Simulation summary

compound, symmetry, theory, net magnetization [μB per atom]
V₃B₈, P6/mmm, DFT-PBEsol, 0.0
AgLa₃SiSe₇, P6₃, r²SCAN+rVV10, 0.0
V₅Nb₃O₂₀, P4, r²SCAN+rVV10, 0.0
Na3Bi4Te8, P-3m1, r²SCAN+rVV10, 0.0
FeRuGe3, P-4c2, DFT-r2SCAN, 0.0
AlNiSc, Cmcm, DFT-r2SCAN, 0.0
NaReN2, P63/mmc, DFT-r2SCAN, 0.0
Nb₆Hf₂₀N₂₇, Fm3̄m, DFT-r2SCAN, 0.0
AlGaHfSi, I4̄m2, DFT-r2SCAN, 0.0
Cr2O3, R-3c, DFT-r2SCAN, 0.0
CuGaGe2P4, Pc, r²SCAN+rVV10, 0.0
As₂Se₃, R3c, r²SCAN+D4, 0.0